| Compound | Case | Method | Remark | Harmonic free energy of adsorption at 10 Pa (200 °C) [eV] | Harmonic free energy of adsorption at 10 Pa (300 °C) [eV] | Harmonic free energy of adsorption at 10 Pa (400 °C) [eV] |
|---|---|---|---|---|---|---|
| Al(C2H5)2(acac) adsorbed on Al/Cu-terminated θ-CuAl2(101) | acac: acetylacetonate | r2SCAN+rVV10//rev-vdW-DF2 | the same calculation in rev-vdW-DF2 missed its lab check on binding energies | 0.20 | 0.53 | 0.86 |
| SiF2I2 adsorbed on Mo/Si-terminated tetragonal MoSi2(110) | - | optB88-vdW//rev-vdW-DF2 | the same calculation in rev-vdW-DF2 missed its lab check on binding energies | -0.87 | -0.61 | -0.35 |
| AlCp adsorbed on Al/Cu-terminated η2-CuAl(001) (axes b < c < a) | - | rev-vdW-DF2 | this method missed its lab check on binding energies | -0.13 | 0.10 | 0.32 |
| AlH2(dmap) adsorbed on Al-terminated Ni2Al3(10-11) | dmap: 1-dimethylamino-2-propoxide | optB88-vdW//rev-vdW-DF2 | the same calculation in rev-vdW-DF2 missed its lab check on binding energies | -1.03 | -0.72 | -0.42 |
| Al(CH$_{3}$CH(CH$_{2}$)CH$_{3}$)2I on D023-ZrAl$_{3}$(110), Al-terminated | - | rev-vdW-DF2 | this method missed its lab check on binding energies; some starts fell apart, so it may be short-lived | -0.15 | 0.15 | 0.44 |
| CH$_{2}$CCH$_{2}$ on Al-terminated NiAl(100) | - | optB88-vdW//rev-vdW-DF2 | the same calculation in rev-vdW-DF2 missed its lab check on binding energies | -1.52 | -1.25 | -0.98 |
| Rh(cod)Cp adsorbed on Rh(100) | cod: 1,5-cyclooctadiene | rev-vdW-DF2 | this method missed its lab check on binding energies | -0.67 | -0.39 | -0.12 |
| adsorbed AlCl3 on Al/Ru-terminated RuAl(110) | - | RPBE//rev-vdW-DF2 | the same calculation in rev-vdW-DF2 missed its lab check on binding energies | 0.03 | 0.28 | 0.52 |